Ni$_4$ScSb (F-43m)
functional: r2SCAN
E$_f$: -0.34 eV per atom

Ra2BiNbO6 (Cm)
functional: HSE06
net magnetic moment μ: 0.00 μB/atom

VK$_2$Br$_4$F$_2$ (I4/mmm)
functional: r2SCAN+U+rVV10
volume per atom: 25.8 Å3/atom

Ga$_2$RuEu (Cmcm)
functional: r2SCAN
computed energy gap: 0.00 eV

FeTiN2 (R-3m), no spin
functional: r2SCAN+rVV10
volumetric mass density: 6.44 g cm⁻³
cohesive energy of the solid: 5.84 eV per atom
total DOS at the Fermi energy: 0.046 per eV per atom

Pb3Mg3(TeO6)(PO4)2 (P321)
functional: DD-r2SCANH with spin-orbit coupling
lowest direct band-to-band transition energy minus band gap in DD-r2SCANH: 0.25 eV

AlAuMg (P-62m)
functional: r2SCAN
volumetric mass density: 7.77 g cm⁻³
E$_{hull}$ (compound itself excluded from the hull): 38 meV atom⁻¹
cohesive energy of the solid: 3.39 eV per atom
total DOS at the Fermi energy: 0.33 per eV per atom

GaNi$_3$Ca$_2$ (R-3m)
functional: r2SCAN
volumetric mass density: 5.61 g cm⁻³
E$_{hull}$ (compound itself excluded from the hull): 30 meV atom⁻¹
cohesive energy of the solid: 3.77 eV per atom
total DOS at the Fermi energy: 0.51 per eV per atom

CdTl$_2$O$_4$ (Fd-3m)
functional: r2SCAN
mass loss as O$_2$ in the first decomposition step: 4.1 %

MnCaF$_5$ (C2/c)
functional: r2SCAN
net magnetic moment μ: 0.00 μB/atom

Nd$_2$SiO$_4$S (P2/c)
functional: PBE
E$_f$: -2.98 eV per atom

CsCl-type TlI (Pm-3m)
functional: HSE06
computed E$_g$^dir: 2.57 eV
measured: TlI (Cmcm): band gap = 2.79 eV

Sc$_2$C (P-3m1)
functional: PBE
volumetric mass density: 3.12 g cm⁻³
E$_{hull}$ (compound itself excluded from the hull): 37 meV atom⁻¹
cohesive energy of the solid: 5.80 eV per atom
total DOS at the Fermi energy: 0.98 per eV per atom

As2Te2S (C2)
functional: rev-vdW-DF2
computed energy gap: 0.00 eV

Al$_2$Au$_2$Th (P4/nmm)
functional: r2SCAN
bulk modulus K: 126 GPa

wurtz-kesterite ZnAg$_2$SiS$_4$
functional: PBE
net magnetic moment μ: 0.00 μB/atom

FeWP (P-62m)
functional: PBE
maximum local magnetic moment: 0.30 μB
saturation magnetization: 0.12 T
modulus of the electron spin polarization P(E$_F$): 8 %
ferromagnetic stabilization energy relative to the lowest competing magnetic order: 2 meV per magnetic atom

BrCl (C2/m)
functional: HSE06
computed energy gap: 1.45 eV

K2CdO2 (Pbcn)
functional: an optimally tuned hybrid (PBE-based)
SR exact-exchange weight from optimal tuning: 22.4 %
spread of the Wannier function used for tuning: 1.31 Å²

TaOsLi$_2$O$_6$ (R3)
functional: r2SCAN
net magnetic moment μ: 0.00 μB/atom

ZnMoN2 (P63mc)
functional: r2SCAN
computed energy gap: 0.27 eV

Os$_4$Ti$_{10}$P (I4/m)
functional: the learned potential PET-MAD, at its own relaxed structure and not DFT's
volume after relaxation with a machine learning potential: 15.39 Å3/atom
E$_f$ (MLIP energies, MLIP-relaxed geometries): -0.564 eV per atom
machine-learned force field energy above the hull of competing phases at MLFF-optimised geometries: 175 meV atom⁻¹

AcBr$_3$ (P6$_3$/m)
functional: r2SCAN+rVV10
computed E$_g$^dir: 4.57 eV

AlCaSi (Pnma)
functional: r2SCAN
net magnetic moment μ: 0.00 μB/atom